{"formula": "TiV5", "sg": "Cmmm", "case": "(100) surface, 6.4 Å film", "xc": "DFT (LDA)", "remark": "doubtful: it includes the strain energy of another functional's geometry", "surface energy γ [J m⁻²]": 2.72}
{"formula": "IrCu3", "sg": "P63/mmc", "case": "(10-10) surface, 4.5 Å film", "xc": "DFT-r2SCAN", "surface energy γ [J m⁻²]": 1.65}
{"formula": "alpha-Po(311) surface", "case": "slab thickness = 5.0 Å", "xc": "DFT (LDA)", "remark": "doubtful: it includes the strain energy of another functional's geometry", "surface energy γ [J m⁻²]": 0.55}
{"formula": "Mo4VGeSi2(101) surface", "sg": "No. 140", "case": "slab thickness = 4.3 Å", "xc": "DFT-HSE06", "remark": "doubtful: it includes the strain energy of another functional's geometry", "surface energy γ [J m⁻²]": 2.15}